First-principles data

MgSc2SnO6 (space group P-3m1, #164), (10-10) surface, film thickness 8.7 Å by PBEsol => calculated E_gap 1.3 eV